Simulation summary

* single Ru adatom on Cu(100) with 0.25 ML Ir substituted into the top layer: r2SCAN+rVV10 (remark: this method missed its lab check on metal adatoms; the added element's arrangement is assumed; one such structure, met by chance) adsorption energy from the free atom, once it has entered or rearranged the surface -5.287 eV
* single C adatom on 1L-MoS2: r2SCAN+rVV10 (remark: not checked against measurements; one such structure, met by chance) adsorption energy from the free atom, once it has entered or rearranged the surface -4.429 eV
* single Mo adatom at an Mg-substituted close-packed step of Mo(110), with every second edge atom replaced by Mg: r2SCAN+rVV10 (remark: this method missed its lab check on metal adatoms; the slab's magnetism may be an artefact; the added element's arrangement is assumed; one such structure, met by chance) adsorption energy from the free atom, once it has entered or rearranged the surface -6.395 eV
* single Ru adatom on Co(0001) with 0.25 ML Pb substituted into the top layer: RPBE (remark: the same calculation in r2SCAN+rVV10 missed its lab check on metal adatoms; the added element's arrangement is assumed; one such structure, met by chance) adsorption energy from the free atom, once it has entered or rearranged the surface -5.570 eV
* a single Ru adatom at an A step (with a square microfacet), with Sn in every third site of its edge, of Ru(0001): DFT-PBEsol (remark: the same calculation in r2SCAN+rVV10 missed its lab check on metal adatoms; functionals disagree on its spin; the added element's arrangement is assumed; one such structure, met by chance) adsorption energy from the free atom, once it has entered or rearranged the surface -7.732 eV
* isolated Ru adatom on 2 ML of pseudomorphic Cu on Ir(111): r2SCAN+rVV10 (remark: this method missed its lab check on metal adatoms; the added element's arrangement is assumed; one such structure, met by chance) adsorption energy from the free atom, once it has entered or rearranged the surface -4.609 eV
* single Al adatom at an A-type step on Al(111) with 50% Ge in the edge row, at every other site: r2SCAN+rVV10 (remark: this method missed its lab check on metal adatoms; the added element's arrangement is assumed; one such structure, met by chance) adsorption energy from the free atom, once it has entered or rearranged the surface -3.910 eV
* one Ir atom adsorbed on clean p(2×2)-reconstructed Ge(100) with asymmetric dimers: r2SCAN+rVV10 (remark: this method missed its lab check on metal adatoms; a lower site may have been missed; one such structure, met by chance) adsorption energy from the free atom, once it has entered or rearranged the surface -6.845 eV